Calculated properties

[DFT-r2SCAN] Hf5Zr5Sb6 (space group Amm2): free-carrier plasma frequency = 2.46 eV, √⟨v_F²⟩ = 2.75 ×10⁵ m/s, interconnect figure of merit ρλ = 25.3 ×10⁻¹⁶ Ω m², smallest principal plasma frequency = 2.05 eV, largest principal plasma frequency = 3.09 eV, ρλ product along the best axis = 17.7 ×10⁻¹⁶ Ω m²
[DFT-r2SCAN] Sc2Ni2Ga (space group C2/c): free-carrier plasma frequency = 3.18 eV, √⟨v_F²⟩ = 3.07 ×10⁵ m/s, interconnect figure of merit ρλ = 15.9 ×10⁻¹⁶ Ω m², smallest principal plasma frequency = 2.41 eV, largest principal plasma frequency = 3.88 eV, ρλ product along the best axis = 10.9 ×10⁻¹⁶ Ω m²
[DFT-r2SCAN] cubic Ti₂MnRh (space group Fm3̄m, cubic): free-carrier plasma frequency = 3.15 eV, √⟨v_F²⟩ = 4.66 ×10⁵ m/s, interconnect figure of merit ρλ = 25.1 ×10⁻¹⁶ Ω m²
[DFT-r2SCAN] orthorhombic Sc₃NiCu₂ (space group Cmmm, orthorhombic): free-carrier plasma frequency = 4.78 eV, √⟨v_F²⟩ = 4.82 ×10⁵ m/s, interconnect figure of merit ρλ = 11.0 ×10⁻¹⁶ Ω m², smallest principal plasma frequency = 3.99 eV, largest principal plasma frequency = 5.61 eV, ρλ product along the best axis = 8.27 ×10⁻¹⁶ Ω m²
[DFT-r2SCAN] Ca3Ni4Cu4 (space group I-43m): free-carrier plasma frequency = 1.27 eV, √⟨v_F²⟩ = 2.66 ×10⁵ m/s, interconnect figure of merit ρλ = 83.2 ×10⁻¹⁶ Ω m²
[DFT-r2SCAN] BaSr6Ca5 (space group Immm): free-carrier plasma frequency = 2.44 eV, √⟨v_F²⟩ = 3.34 ×10⁵ m/s, interconnect figure of merit ρλ = 30.5 ×10⁻¹⁶ Ω m², smallest principal plasma frequency = 2.37 eV, largest principal plasma frequency = 2.52 eV, ρλ product along the best axis = 29.5 ×10⁻¹⁶ Ω m²
[DFT-r2SCAN] tetragonal TiRh₄Zn₃ (space group I4/mmm, tetragonal): free-carrier plasma frequency = 4.43 eV, √⟨v_F²⟩ = 4.75 ×10⁵ m/s, interconnect figure of merit ρλ = 12.4 ×10⁻¹⁶ Ω m², smallest principal plasma frequency = 4.12 eV, largest principal plasma frequency = 4.57 eV, ρλ product along the best axis = 11.8 ×10⁻¹⁶ Ω m²
[DFT-r2SCAN] orthorhombic ScZrAl₂ (space group Cmmm, orthorhombic): free-carrier plasma frequency = 3.85 eV, √⟨v_F²⟩ = 4.16 ×10⁵ m/s, interconnect figure of merit ρλ = 14.8 ×10⁻¹⁶ Ω m², smallest principal plasma frequency = 3.73 eV, largest principal plasma frequency = 4.04 eV, ρλ product along the best axis = 14.3 ×10⁻¹⁶ Ω m²
[DFT-r2SCAN] rhombohedral Y₈Ga₃Se₄S (space group R3̄m, rhombohedral): free-carrier plasma frequency = 2.16 eV, √⟨v_F²⟩ = 3.97 ×10⁵ m/s, interconnect figure of merit ρλ = 43.2 ×10⁻¹⁶ Ω m², smallest principal plasma frequency = 2.02 eV, largest principal plasma frequency = 2.23 eV, ρλ product along the best axis = 39.1 ×10⁻¹⁶ Ω m²
[DFT-r2SCAN] cubic Ba₂PdAu (space group Fm3̄m, cubic): free-carrier plasma frequency = 4.46 eV, √⟨v_F²⟩ = 6.88 ×10⁵ m/s, interconnect figure of merit ρλ = 17.8 ×10⁻¹⁶ Ω m²
[DFT-r2SCAN] orthorhombic LaMg₄ (space group Immm, orthorhombic): free-carrier plasma frequency = 4.20 eV, √⟨v_F²⟩ = 5.32 ×10⁵ m/s, interconnect figure of merit ρλ = 15.6 ×10⁻¹⁶ Ω m², smallest principal plasma frequency = 3.42 eV, largest principal plasma frequency = 5.42 eV, ρλ product along the best axis = 9.82 ×10⁻¹⁶ Ω m²
[DFT-r2SCAN] cubic CoIrGaAl (space group F4̄3m, cubic): free-carrier plasma frequency = 4.58 eV, √⟨v_F²⟩ = 6.66 ×10⁵ m/s, interconnect figure of merit ρλ = 16.3 ×10⁻¹⁶ Ω m²